DFT results

amorphous ternary oxide containing gallium and zinc in a mole ratio of 1 to 2, Zn atom (bonded to 4 O; 3.57 Å from the defect) at interstitial H (charge -1; as H on metal; nearest metals Zn at 1.6 Å, Zn at 1.7 Å, Zn at 2.9 Å, Ga at 3.0 Å and Zn at 3.2 Å); HSE06 on r2SCAN geometries (remark: such values missed their lab check; a learned potential made the glass; usually not the lowest form at this charge); quadrupole coupling C_Q of ⁶⁷Zn: 27.7 MHz
dissociation of BH<sub>2</sub>(OH<sub>2</sub>) into BH(OH<sub>2</sub>) and H in the gas phase; PBE0-D3(BJ)//ωB97X-D3(BJ) (remark: not checked against measurements; a structure keeps a stray imaginary mode; the neutral has a lower form); bond dissociation energy at 0 K: 3.90 eV
H/Si(001)-(2×1) (fully covered apart from the reacting sites), band of the Si-H stretch of SiH bonded to two Si (one mode per cell) at the reacting site after the step Cl* + H* → HCl(g) (with both atoms from the first of two neighbouring top atoms that aren't dimerised (SiH-Cl and SiH-H); each site atom also has an outer H), in-plane cell area of 2.4 nm²; GGA-PBEsol (remark: the product may have lower forms); mean length of the stretching bonds: 1.508 Å
Sn_3 cluster on monolayer WSe<sub>2</sub>, lowest-energy flat-lying configuration; r2SCAN+rVV10; shortest Sn-Sn distance within the cluster: 3.01 Å; shortest distance to a surface Se atom: 2.73 Å; net Bader charge on the cluster: 0.30 e; net Hirshfeld spin moment on the cluster: 0.0 μB; adhesion energy against the free cluster frozen in this shape (positive if bound): 1.07 eV